First-principles data

Q: What does HSE06 give for the (110) surface plane of In1 Pu1 (P4/mmm) (film thickness 6.6 Å)?
A: The total magnetic moment per atom is 2.88 μB/atom.

Q: What does LDA give for Cr1 Rh3 (Pm-3m)?
A: The total magnetic moment per atom is 0.30 μB/atom.

Task: estimate the vdW-DF-C09 result for Ag3 Co1 Cu2 (C2/m).
Answer: total magnetic moment per atom 0.26 μB/atom

Q: What does LDA+U give for the (001) surface plane of Cl6 K2 Pu1 (C2/m) (film thickness 12.0 Å)?
A: The total magnetic moment per atom is 0.44 μB/atom.

Q: What does r2SCAN+rVV10 give for the (110) surface plane of Fe1 Ga3 Sc4 (P4/mmm) (film thickness 9.1 Å)?
A: The total magnetic moment per atom is 0.30 μB/atom.

Q: What does r2SCAN give for Fe2 Pd6 V1 (Fmmm) (remark: doubtful)?
A: The total magnetic moment per atom is 0.63 μB/atom.

Q: What does PBEsol give for the (001) surface plane of Co8 In1 (I4/mmm) (film thickness 3.6 Å)?
A: The total magnetic moment per atom is 1.54 μB/atom.

Q: What does r2SCAN+rVV10 give for the (11-20) surface of ilmenite NiTiO3 (R-3) (7.5 Å film) (remark: not the ground state)?
A: The total magnetic moment per atom is 0.40 μB/atom.

Q: What does PBEsol give for a (001) slab of Ni4 Rh3 (~12 Å slab cut parallel to {100} of the cubic parent structure, with Ru occupying the outermost Rh sites) (remark: doubtful)?
A: The total magnetic moment per atom is 0.34 μB/atom.

Task: estimate the r2SCAN+rVV10 result for F8 Ni2 Pt1 (C2/m) (remark: not the ground state).
Answer: total magnetic moment per atom 0.36 μB/atom

Task: estimate the HSE06 result for the (101) surface plane of Fe1 Sn4 (P4/mcc) (film thickness 4.2 Å).
Answer: total magnetic moment per atom 0.51 μB/atom

Q: What does optB88-vdW give for a 2D form of Ni1 P1 Se3 (R-3) (thickness 1 layer) (remark: not the ground state)?
A: The total magnetic moment per atom is 0.34 μB/atom.